Computed values

compound & symmetry & system & functional & remark & result \\
\hline
WGeAs & C2/m, monoclinic & (010) face, 8.1 Å thick film & r2SCAN & - & mean nearest-neighbour distance 2.529 Å; film thickness (nucleus to nucleus) 6.855 Å; minimum nearest-neighbour distance 2.444 Å \\
Sc3S4 & Cmmm, orthorhombic & - & HSE06 & doubtful: it includes the strain energy of another functional's geometry & enthalpy of formation -2.1 eV/atom \\
CaAu6Zn6 & C2/m, monoclinic & neutral Zn vacancy defect (site 2 of 2), supercell of 26 atoms & LDA & - & D(E) averaged from about 0.4 eV below to about 0.4 eV above E_F 0.299 states/eV per atom \\
Ca3STe2 & P-3m1, trigonal & (11-20) face, 4.3 Å thick film & HSE06 & - & CBM depth below vacuum 2.2 eV \\
LaCoC2 & Amm2 & (010) surface, 11.3 Å film & SevenNet-l3i5 (machine-learned potential) & - & surface energy γ 1.5 J/m2 \\
V2IrTe6 & C2/m, monoclinic & (110) face, 7.7 Å thick film & HSEsol & - & theoretical bandgap energy 0.0 eV \\
TaNbCr3Ni & P2/m, monoclinic & - & HSE06 & - & D(E) averaged from about 0.4 eV below to about 0.4 eV above E_F 0.911 states/eV per atom \\
Cd3Hg2Se2S3 & Imm2 & - & vdW-DF3-opt2 & - & theoretical bandgap energy 0.0 eV \\
BaIrGa6 & P4/mmm & La substituting for Ba, 1 in 4 & PBEsol & - & D(E) averaged from about 0.4 eV below to about 0.4 eV above E_F 0.374 states/eV per atom \\
HfZrSn & Pnma, orthorhombic & (001) face, 13.6 Å thick film & HSE06 & - & theoretical bandgap energy 0.0 eV \\
La8Rh3Co & R-3m, rhombohedral & neutral La vacancy defect (next to 3 Rh), 24-atom cell, chemical potentials of the pure elements & HSE06 & doubtful: it includes the strain energy of another functional's geometry & ΔE_f 2.3 eV \\
La2Rh4GaSn3 & P-4m2, tetragonal & - & MGGAC & - & D(E) averaged from about 0.4 eV below to about 0.4 eV above E_F 0.671 states/eV per atom \\
ScAgH4Cr2O10 & P-1, triclinic & - & PBEsol & - & theoretical largest E_g near the Fermi energy 1.512 eV; theoretical HOMO-LUMO gap 1.512 eV \\
RhPt & I4_1/amd, tetragonal & - & r2SCAN & - & D(E) averaged from about 0.2 eV below to about 0.2 eV above E_F 1.647 states/eV per atom; average electron speed at the Fermi level 3.907 10⁵ m/s \\
CaMg5Ga2 & Immm & Ge substituting for Ga, 1 in 6 & PBEsol & - & D(E) averaged from about 0.4 eV below to about 0.4 eV above E_F 0.381 states/eV per atom \\
Ag2AlBSe4 & I-4, tetragonal & (100) face, 14.4 Å thick film & HSE03 & - & E_vac − E_VBM 6.0 eV \\